First-principles data

RPBE predicts that the (001) tetragonal Hf2GeAs3 surface (P-4m2, no. 115) (slab: large) has an E_ad of H using RPBE of -0.31 eV, an E_ad of S using RPBE of -0.72 eV and a ΔE_H* − ΔE_S* (RPBE) of 0.41 eV.